Simulation summary

| Formula | Space group | Functional | Distance to the next valence band [eV] |
|---|---|---|---|
| Ba₂Cu₂S₃ | C2/m, no. 12 | r²SCAN+rVV10 | 0.05 |
| Rb₄PbMg₃F₁₂ | Im3̄m, no. 229 | r2SCAN meta-GGA | 1.23 |